{"formula": "NaDyNiWO6", "sg": "P21", "xc": "r2SCAN+U and HSE06", "largest longitudinal e [C/m²]": 0.67, "largest longitudinal d [pC/N]": 3.1, "largest shear d [pC/N]": 6.8, "size of hydrostatic d [pC/N]": 3.1, "largest longitudinal g [mV m/N]": 23.6, "largest thickness coupling k2 [%]": 1.3}
{"formula": "HfZnBa₂S₅", "sg": "Cmc2₁, orthorhombic", "xc": "r2SCAN+rVV10 and r2SCAN", "largest longitudinal e [C/m²]": 0.12, "largest longitudinal d [pC/N]": 1.8, "largest shear d [pC/N]": 4.2, "size of hydrostatic d [pC/N]": 1.3, "largest longitudinal g [mV m/N]": 14.7, "largest thickness coupling k2 [%]": 0.2}
{"formula": "In₂Ag₂TeS₃", "sg": "C2, monoclinic", "xc": "r2SCAN+rVV10 and r2SCAN", "largest longitudinal e [C/m²]": 0.36, "largest longitudinal d [pC/N]": 8.6, "largest shear d [pC/N]": 18.2, "size of hydrostatic d [pC/N]": 1.6, "largest longitudinal g [mV m/N]": 87.5, "largest thickness coupling k2 [%]": 1.7}
{"formula": "Cr₂Ni₃O₈", "sg": "C222₁, orthorhombic", "xc": "PBEsol+U", "largest longitudinal e [C/m²]": 0.08, "largest longitudinal d [pC/N]": 0.8, "largest shear d [pC/N]": 8.1, "size of hydrostatic d [pC/N]": 0.0, "largest longitudinal g [mV m/N]": 6.3, "largest thickness coupling k2 [%]": 0.0}